Q: What does DFT (PBEsol) give for ordered Zn$_{1.5}$Cd$_{1.5}$Sb$_2$ (P-42m, No. 111) (at 6 GPa)?
A: The average volume per atom is 24.6 Å³/atom.